Computed values

CaAgRhH6 [F-43m] / MS2 / formation enthalpy: -0.31 eV/atom
Rb2CaCl2I2 [I4/mmm] / DFT (LDA) / incompressibility: 21 GPa
Sc2TeSe [R-3m] / DFT-PBEsol / volume: 22.0 Å³/atom
Sn2PbC [I-42d] / MS2 / density of electronic states g(E) within roughly 0.4 eV on either side of the Fermi level: 0.214 states/eV per atom